Calculated properties

When AlGaO3(0001) (space group R-3) (8.9 Å film) is calculated with DFT (LDA), the ionization potential is 6.89 eV.

When Hf4CN(010) (space group Cmmm) (3.8 Å film) is calculated with DFT (LDA) (remark: doubtful: it includes the strain energy of another functional's geometry), the surface energy γ is 2.60 J/m2.

When YLaGeI2 (space group R3m) is calculated with DFT-r2SCAN, the effective mass of electrons is 0.41 m₀.

We ran DFT-r2SCAN on Ni4GeSi (space group Pmn21) and found that its volume per atom is 11.1 Å^3/atom.

We ran DFT-PBE on ordered In0.6Al0.4P(11-20) (space group R3m) (8.2 Å film) and found that its surface energy γ is 0.63 J/m2.

We ran DFT-PBE on Rb2BiSbAl2O7 (space group P3m1) and found that its ΔE_mix vs. P-3m1 Rb2Sb2Al2O7 and P-3m1 Rb2Bi2Al2O7 is -0.928 meV/atom.

We ran DFT (LDA) on Pd_Ge^0 (next to 6 Ni and 2 Si) in Ni7PdGe4Si4 (space group Pm) (32-atom cell) and found that its density of electronic states g(E) within roughly 0.4 eV on either side of the Fermi level is 0.332 states/eV per atom.

We ran DFT-PBEsol on a (001)-oriented slab of ordered W0.5Mo0.5 (about 10 Å thick ({211} on the underlying cubic axes), with Ge for the outermost W) and found that its workfunction is 4.56 eV.